Simulation summary

LiBiO$_{3}$ (lithium bismuthate) [R-3c] was studied in MACE-MPA-0 (machine-learned potential), where its formation energy per atom equals -1.3 eV atom⁻¹.
Sn3Si5 [R3] was studied in SCAN (remark: doubtful: it includes the strain energy of another functional's geometry), where its formation energy per atom equals 0.4 eV atom⁻¹.